First-principles data

Task: estimate the optB88-vdW//rev-vdW-DF2 result for the decomposition Mo(PF$_{3}$)$_{2}$* → Mo(PF$_{3}$)* + PF$_{3}$* on MoSi$_{2}$(110) (tetragonal, Mo/Si-terminated) (remark: the same calculation in rev-vdW-DF2 missed its lab check; a ligand is bound by another atom than usual; no saddle was found on the path).
Answer: E$_{max}$(proposed path) − E(adsorbed reactant) 0.17 eV

Task: estimate the r2SCAN+rVV10//rev-vdW-DF2 result for Mo(HBr)NBr$_{3}$* dissociation to MoNBr$_{3}$* + HBr* on β-Mo$_{2}$N(001) (Mo/N termination) (remark: the same calculation in rev-vdW-DF2 missed its lab check; the program warned about an electronic state; no saddle was found on the path).
Answer: E$_{max}$(proposed path) − E(adsorbed reactant) 0.44 eV

Task: estimate the optB88-vdW//rev-vdW-DF2 result for O$_{3}$(ads) → O$_{2}$(ads) + O(ads) on acetylacetonate-covered Ir(111) (1.9 ligands/nm²) (1.61 nm² cell, acac: acetylacetonate) (remark: the same calculation in rev-vdW-DF2 missed its lab check on clean surfaces' barriers; an adsorbed state may be short-lived; it may split as it lands; no saddle was found on the path).
Answer: E$_{max}$(proposed path) − E(adsorbed reactant) 0.00 eV

Q: What does r2SCAN+rVV10//rev-vdW-DF2 give for Al(C$_{2}$H$_{5}$)$_{2}$I* dissociating to Al(C$_{2}$H$_{5}$)I* + C$_{2}$H$_{5}$* on Al/Cu-terminated θ-CuAl$_{2}$ (101) (remark: the same calculation in rev-vdW-DF2 missed its lab check; a bond is so stretched that an adsorbate may be little more than its pieces; the barrier may be far too high, as the path may not begin at the reactant's lowest pose; no saddle was found on the path)?
A: The E$_{max}$(proposed path) − E(adsorbed reactant) is 0.57 eV.